crystal; space group; case; functional; remark; surface energy per unit area [J/m²]; expt.
Zr3CN2; Immm; (001) surface, 14.6 Å film; PET-OMat-S (machine-learned potential); -; 2.08; -
platinum nickel germanide (PtNiGe2); Pmn2_1, no. 31; (010) surface plane, 11.2 Å thick film; CHGNet 0.3.0 (machine-learned potential); -; 0.92; -
Ni2GeSi; Pmn21; (100) surface, 8.5 Å film; DFT (PBE); -; 1.60; -
Ga3PAsSb(11-20) slab; P3m1, no. 156; 4.1 Å thick film; MACE-MPA-0 (machine-learned potential); -; 0.44; -
SnGeTe2; R3m; (11-20) surface, 4.3 Å film; DFT (r2SCAN); doubtful: it includes the strain energy of another functional's geometry; 0.17; -
titanium chromium hydride (TiCrH); Amm2, no. 38; (110) surface plane, 5.0 Å thick film; DFT (PBE); doubtful: it includes the strain energy of another functional's geometry; 1.86; -
rock-salt ScN; Fm-3m; (001) surface, 18.0 Å film; LDA (VWN); doubtful: it includes the strain energy of another functional's geometry; 1.53; -
indium gallium aluminum phosphide (InGa3AlP5); R3m, no. 160; (11-20) surface plane, 7.8 Å thick film; PET-OMat-S (machine-learned potential); -; 0.68; -
ruthenium nickel germanide (RuNiGe2); P2_1, no. 4; (100) surface plane, 9.5 Å thick film; MACE-MPA-0 (machine-learned potential); -; 1.18; -
CoAs2; P21/c; (010) surface, 5.8 Å film; DFT (PBE); doubtful: it includes the strain energy of another functional's geometry; 1.23; -
yttrium aluminum silicide (YAlSi); Cmcm, no. 63; (110) surface plane, 3.7 Å thick film; WC; doubtful: it includes the strain energy of another functional's geometry; 1.60; -
stishovite (SiO2); -; (001) surface plane, 4.0 Å thick film; PBEsol+D3; doubtful: it includes the strain energy of another functional's geometry; 3.57; SiO2 (phase not stated): mean surface energy = 0.287 J/m²
molybdenum cobalt sulfide (Mo2CoS4); C2/m, no. 12; (100) surface plane, 11.3 Å thick film; DFT (PBE); -; 2.27; -
marcasite-type FeSe2; Pnnm; (100) surface, 21.2 Å film; MACE-MPA-0 (machine-learned potential); -; 1.16; -
ScAlO3; R3c; (11-20) surface, 5.1 Å film; MACE-MPA-0 (machine-learned potential); -; 1.33; -
vacancy-ordered double perovskite Cs2SnBr6; Fm-3m; (111) surface, 18.7 Å film; RPBE; doubtful: it includes the strain energy of another functional's geometry; -0.01; -
magnesium indium aluminum oxide (MgInAlO4); R3m, no. 160; (11-20) surface plane, 8.2 Å thick film; DFT (PBE); doubtful: it includes the strain energy of another functional's geometry; 1.15; -
In3GaSb4; Cm; (010) surface, 11.6 Å film; DFT (r2SCAN); doubtful: it includes the strain energy of another functional's geometry; 0.45; -
cadmium antimonide (CdSb2); Pna2_1, no. 33; (100) surface plane, 17.0 Å thick film; PBE+D3(BJ); doubtful: it includes the strain energy of another functional's geometry; 0.40; -
WMoSi4; C2/m; (100) surface, 7.8 Å film; AM05; doubtful: it includes the strain energy of another functional's geometry; 2.82; -
Co6Pd; C2/m; (100) surface, 4.2 Å film; DFT (PBE); -; 2.13; -
strontium silver arsenide (SrAgAs); P6_3/mmc, no. 194; (11-20) surface plane, 4.4 Å thick film; DFT (LDA); -; 0.99; -
lanthanum palladium antimonide (LaPd2Sb2); P4/nmm, no. 129; (100) surface plane, 7.0 Å thick film; DFT (PBE); -; 0.77; -
InS; Pnnm; (010) surface, 21.4 Å film; DFT (r2SCAN); doubtful: it includes the strain energy of another functional's geometry; 0.98; -
PbSiC2(11-20) slab; P3m1, no. 156; 3.4 Å thick film; rSCAN; doubtful: it includes the strain energy of another functional's geometry; 0.95; -
zirconium titanium carbide (ZrTiC2); Pmmn, no. 59; (010) surface plane, 6.8 Å thick film; PET-OMAD-S (machine-learned potential); -; 1.81; -
indium gallium antimonide (InGa2Sb3); Cm, no. 8; (010) surface plane, 20.2 Å thick film; DFT (r2SCAN); -; 0.53; -
HfTiGe2Si2(110) slab; F222, no. 22; 10.9 Å thick film; DFT (PBE); -; 1.84; -
WMo4; Fmmm; (010) surface, 8.9 Å film; DFT (PBEsol); -; 3.18; -
N-phase NaNbO3(11-20) slab; -; 5.4 Å thick film; DFT (PBEsol); doubtful: it includes the strain energy of another functional's geometry; 0.87; -
vanadium tungsten nitride (VWN2); P-6m2, no. 187; (11-20) surface plane, 5.7 Å thick film; DFT (PBE); -; 2.54; -
titanium vanadium oxide (TiVO4); Cmmm, no. 65; (010) surface plane, 9.8 Å thick film; BLYP; doubtful: it includes the strain energy of another functional's geometry; 0.32; -